| Formula | Space group | Theory | Remark | Result | experiment |
|---|---|---|---|---|---|
| BaAg2O4 | #88 | DFT-r2SCAN | - | slope of Eg versus pressure 11.8 meV/GPa; theoretical V(dE_g/dV) -1.06 eV; theoretical change in the smallest direct energy gap per unit volumetric strain -1.76 eV; bulk modulus −V(∂P/∂V) 90.1 GPa | - |
| BaCa2Sb2 | #164 | r2SCAN+rVV10 | - | slope of Eg versus pressure -37.2 meV/GPa; theoretical V(dE_g/dV) 1.21 eV; theoretical change in the smallest direct energy gap per unit volumetric strain 0.78 eV; bulk modulus −V(∂P/∂V) 32.6 GPa | - |
| C6H8O4 | P-1 | r2SCAN+rVV10 | - | slope of Eg versus pressure -113 meV/GPa; theoretical V(dE_g/dV) 1.59 eV; theoretical change in the smallest direct energy gap per unit volumetric strain 1.59 eV; bulk modulus −V(∂P/∂V) 14.1 GPa | - |
| SrMoO3(HAsO4)·H2O | #15 | DFT-r2SCAN | - | slope of Eg versus pressure -24.5 meV/GPa; theoretical V(dE_g/dV) 1.02 eV; theoretical change in the smallest direct energy gap per unit volumetric strain 0.87 eV; bulk modulus −V(∂P/∂V) 41.4 GPa | - |
| Ba3La2Ti2Nb2O15 | P-3m1 | DFT-r2SCAN | - | slope of Eg versus pressure 17.2 meV/GPa; theoretical V(dE_g/dV) -2.37 eV; bulk modulus −V(∂P/∂V) 138 GPa | - |
| Cs2SeO3 | #164 | DFT-r2SCAN | - | slope of Eg versus pressure -3.8 meV/GPa; theoretical V(dE_g/dV) 0.08 eV; theoretical change in the smallest direct energy gap per unit volumetric strain -0.95 eV; bulk modulus −V(∂P/∂V) 22.1 GPa | - |
| AgCu2RuF8 | #2 | DFT-r2SCAN | - | slope of Eg versus pressure -10.1 meV/GPa; theoretical V(dE_g/dV) 0.46 eV; theoretical change in the smallest direct energy gap per unit volumetric strain 0.26 eV; relative change in magnetic moment per unit volumetric strain, (dM/M)/(dV/V) -0.05; bulk modulus −V(∂P/∂V) 45.9 GPa | - |
| VCl4 | P-1 | r2SCAN+U+rVV10 | - | slope of Eg versus pressure -97.7 meV/GPa; theoretical V(dE_g/dV) 0.84 eV; theoretical change in the smallest direct energy gap per unit volumetric strain 0.69 eV; relative change in magnetic moment per unit volumetric strain, (dM/M)/(dV/V) 0.00; bulk modulus −V(∂P/∂V) 8.6 GPa | - |
| La3GaOS5 | #62 | DFT-r2SCAN | - | slope of Eg versus pressure -23.1 meV/GPa; theoretical V(dE_g/dV) 1.74 eV; theoretical change in the smallest direct energy gap per unit volumetric strain 1.74 eV; bulk modulus −V(∂P/∂V) 75.1 GPa | - |
| ScVNi2Sn2 | #31 | DFT-r2SCAN | - | slope of Eg versus pressure -0.6 meV/GPa; theoretical V(dE_g/dV) 0.07 eV; theoretical change in the smallest direct energy gap per unit volumetric strain -0.22 eV; bulk modulus −V(∂P/∂V) 125 GPa | - |
| MgSb2F12 | #5 | r2SCAN+rVV10 | - | slope of Eg versus pressure -5.4 meV/GPa; theoretical V(dE_g/dV) 0.15 eV; theoretical change in the smallest direct energy gap per unit volumetric strain 0.40 eV; bulk modulus −V(∂P/∂V) 28.0 GPa | - |
| Cu2ZnTiS4 | #121 | DFT-r2SCAN | - | slope of Eg versus pressure 13.9 meV/GPa; theoretical V(dE_g/dV) -1.17 eV; theoretical change in the smallest direct energy gap per unit volumetric strain -1.46 eV; bulk modulus −V(∂P/∂V) 84.3 GPa | - |
| LaMoBO6 | #14 | DFT-r2SCAN | - | slope of Eg versus pressure -21.4 meV/GPa; theoretical V(dE_g/dV) 2.17 eV; theoretical change in the smallest direct energy gap per unit volumetric strain 1.95 eV; bulk modulus −V(∂P/∂V) 101 GPa | - |
| C9H3Co2FO6 | #15 | r2SCAN+rVV10 | - | slope of Eg versus pressure -8.3 meV/GPa; theoretical V(dE_g/dV) 0.29 eV; theoretical change in the smallest direct energy gap per unit volumetric strain 0.70 eV; relative change in magnetic moment per unit volumetric strain, (dM/M)/(dV/V) 0.03; bulk modulus −V(∂P/∂V) 34.6 GPa | - |
| Tl2PdCl4 | P4/mmm | r2SCAN+rVV10 | - | slope of Eg versus pressure -228 meV/GPa; theoretical V(dE_g/dV) 4.45 eV; theoretical change in the smallest direct energy gap per unit volumetric strain 2.23 eV; bulk modulus −V(∂P/∂V) 19.5 GPa | - |
| Ag2PdF6 | #136 | DFT-r2SCAN | - | slope of Eg versus pressure -31.9 meV/GPa; theoretical V(dE_g/dV) 1.88 eV; theoretical change in the smallest direct energy gap per unit volumetric strain 1.66 eV; bulk modulus −V(∂P/∂V) 59.1 GPa | - |
| LiErP4O12 | #15 | DFT-r2SCAN | 4f levels left out | slope of Eg versus pressure 55.9 meV/GPa; theoretical V(dE_g/dV) -3.37 eV; theoretical change in the smallest direct energy gap per unit volumetric strain -3.44 eV; bulk modulus −V(∂P/∂V) 60.3 GPa | - |
| hexagonal Rb3Sb | - | r2SCAN+rVV10 | - | slope of Eg versus pressure 79.9 meV/GPa; theoretical V(dE_g/dV) -0.96 eV; theoretical change in the smallest direct energy gap per unit volumetric strain -1.35 eV; bulk modulus −V(∂P/∂V) 12.0 GPa | - |
| GaNbO4 | C2/m | DFT-r2SCAN | - | slope of Eg versus pressure 8.5 meV/GPa; theoretical V(dE_g/dV) -1.59 eV; theoretical change in the smallest direct energy gap per unit volumetric strain -2.59 eV; bulk modulus −V(∂P/∂V) 188 GPa | - |
| ordered BaZr0.25Ti0.75O3 | #107 | DFT-r2SCAN | - | slope of Eg versus pressure 11.7 meV/GPa; theoretical V(dE_g/dV) -1.73 eV; bulk modulus −V(∂P/∂V) 147 GPa | - |
| Mn2(PO4)(P2O7) | P-1 | r2SCAN+U | - | slope of Eg versus pressure 7.0 meV/GPa; theoretical V(dE_g/dV) -0.54 eV; theoretical change in the smallest direct energy gap per unit volumetric strain -0.94 eV; relative change in magnetic moment per unit volumetric strain, (dM/M)/(dV/V) 0.25; bulk modulus −V(∂P/∂V) 77.2 GPa | - |
| ScAlO3 | #11 | DFT-r2SCAN | - | slope of Eg versus pressure 22.7 meV/GPa; theoretical V(dE_g/dV) -3.62 eV; theoretical change in the smallest direct energy gap per unit volumetric strain -3.03 eV; bulk modulus −V(∂P/∂V) 160 GPa | ScAlO3 (orthorhombic perovskite, Pnma): bulk modulus 218 GPa (298 K) |
| ZnGaAlTe2Se2 | P1 | r2SCAN+rVV10 | - | slope of Eg versus pressure -60.2 meV/GPa; theoretical V(dE_g/dV) 2.46 eV; bulk modulus −V(∂P/∂V) 40.8 GPa | - |
| InGa3N4 | Cm | DFT-r2SCAN | - | slope of Eg versus pressure 28.7 meV/GPa; theoretical V(dE_g/dV) -5.09 eV; theoretical change in the smallest direct energy gap per unit volumetric strain -5.09 eV; bulk modulus −V(∂P/∂V) 178 GPa | - |